DFT (r2SCAN) predicts that YNb2Al4 (I4/mmm) (remark: without LO-TO splitting) has a maximum zone-center phonon frequency (no LO-TO splitting) of 383 cm-1.
CHGNet 0.3.0 (machine-learned potential) predicts that Cr2ThGe2 (#139) (under 7.5 GPa pressure) has an average volume per atom of 16.8 Å3/atom.
DFT (r2SCAN) gives In5La4Te13 (#55) an average volume per atom of 33.8 Å3/atom.
TPSS gives PtSiCSn (#25) an electronic density of states near the Fermi level (within about 0.2 eV) of 0.309 states/eV per atom.
DFT (r2SCAN) predicts that AlInSe3 (R3m) (remark: doubtful: it includes the strain energy of another functional's geometry) has a formation energy from the elements of -0.79 eV per atom.
DFT-LDA predicts that CoAg3Cu2 (C2/m) (spins parallel) has a magnetic moment per atom of 0.26 Bohr magnetons per atom.
PET-MAD-S 1.6 (machine-learned potential) predicts that Bi2AgS3F (#11) (remark: without LO-TO splitting) has a maximum zone-center phonon frequency (no LO-TO splitting) of 299 cm-1.
DFT (PBEsol) gives GaZn2Rh (#11) ((001)-plane biaxial strain: -0.5%) an electronic density of states near the Fermi level (within about 0.2 eV) of 0.385 states/eV per atom, an E_strained − E_unstrained of 0.680 meV atom⁻¹ and a mean biaxial stress (tension positive) of -1.269 GPa.
DFT (r2SCAN) gives Hg3MgS4 (#160) (-1% [1-100] uniaxial strain) an E_strained − E_unstrained of 0.366 meV atom⁻¹ and a uniaxial stress (tension positive) of -0.451 GPa.
SCAN predicts that MgPb3S4 (#123) ((001)-plane biaxial strain: +2%) has an average volume per atom of 25.5 Å3/atom.
DFT (r2SCAN) gives V3WS6 (R3) (on the lattice of Nb3WS6) a magnetic moment per atom of 0.40 Bohr magnetons per atom.
DFT (PBEsol) gives niccolite (nickel arsenide) ((0001)-plane biaxial strain: +1.5%) a lowest optical-branch frequency at the BZ center (negative for an imaginary mode) of 104.3 cm-1.
r2SCAN+rVV10 predicts that In3Ir4Fe (#123) has an average volume per atom of 15.8 Å3/atom.
SCAN+rVV10 predicts that Pt3TiSe6Te2 (#156) (in the HfPt3Se6Te2 lattice) has a magnetic moment per atom of 0.01 Bohr magnetons per atom.
r2SCAN+D3(BJ)-ATM predicts that C8H14O6Te2 (#2) has a calculated energy gap of 3.84 eV.
DFT (PBEsol) predicts that PbHgLa (#186) has an electronic density of states near the Fermi level (within about 0.2 eV) of 0.604 states/eV per atom, a G_Hill of 21.75 GPa, an isotropic Young's modulus in the Voigt–Reuss–Hill (VRH) scheme of 57.61 GPa, a C11 of 90.78 GPa, a C12 of 62.57 GPa and a C13 of 33.43 GPa.
MACE-MPA-0 (machine-learned potential) predicts that ZrS (P4/nmm) (+2% uniaxial strain along [100], other dimensions held) has an E_strained − E_unstrained of 4.891 meV atom⁻¹ and a uniaxial stress (tension positive) of 4.192 GPa.
SevenNet-0+D3(BJ) (machine-learned potential) predicts that TaNa2CsSe3O (#8) has a G_Hill of 7.84 GPa, an isotropic Young's modulus in the Voigt–Reuss–Hill (VRH) scheme of 20.36 GPa, an isotropic Poisson ratio (VRH) of 0.298, an aggregate compressional wave velocity VP of 2.465 km s⁻¹, a polycrystalline shear wave velocity of 1.322 km s⁻¹ and a θD from elastic constants of 144.2 K.
EAM (force field) predicts that CuCo3TiTa (#160) has a G_Hill of 68.16 GPa, an isotropic Young's modulus in the Voigt–Reuss–Hill (VRH) scheme of 180.7 GPa, a C11 of 271.7 GPa, a C12 of 127.6 GPa, a C13 of 119.0 GPa and a C33 of 275.7 GPa.
DFT (PBEsol) gives HgPbSeTe (#156) a calculated energy gap of 0.00 eV.
DFT (r2SCAN) predicts that Cu2SiTe4 (#121) has an average volume per atom of 27.7 Å3/atom.
HSE06+D3(BJ) predicts that oxygen (#12) (under 6 GPa pressure) has a calculated lowest direct band-gap energy E_dir of 1.747 eV.
r2SCAN+rVV10 gives C10H14FeN4O12 (#2) (under 2 GPa pressure) (remark: doubtful: two programs disagree under rVV10) a highest spin moment of any atom of 3.628 Bohr magnetons.
vdW-DF2 predicts that Tl2Cu2SiGeSe8 (#5) has a calculated energy gap of 0.36 eV.
r2SCAN+rVV10 gives ZrSn2S3Te3 (#156) (+0.8% [11-20] uniaxial strain) an average Poisson strain of -0.218 %.
DFT (PBEsol) gives CuAu3 (#221) ((111)-plane biaxial strain: -2%) a mean biaxial stress (tension positive) of -4.996 GPa.
DFT (r2SCAN) predicts that GaIn2N3 (#71) has a density ρ of 8.115 g/cm³, a nearest-neighbor distance averaged over all atoms of 2.208 Å, an a of 3.185 Å, a lattice parameter b of 4.563 Å, a lattice parameter c of 9.615 Å and an average nearest-neighbor distance at the 6-coordinate N site of 2.268 Å.
PBEsol+SOC gives NpBi2 (Cmce) a magnetic moment per atom of 1.15 Bohr magnetons per atom.
PET-OMat-S (machine-learned potential) gives Ni2Pt5Si2Ge2 (#156) an average volume per atom of 15.5 Å3/atom.
DFT (r2SCAN) predicts that Ga2AlHf6N3 (#12) has an average nearest-neighbor distance at the 3-coordinate Hf site of 2.239 Å.
DFT-LDA predicts that BiScH2ClI3 (#156) has an average electron effective mass of 0.74 m0.
hybrid DFT (HSE06) predicts that Pd3Ni3Ag2AuSn6 (R3) has a formation energy from the elements of -0.35 eV per atom.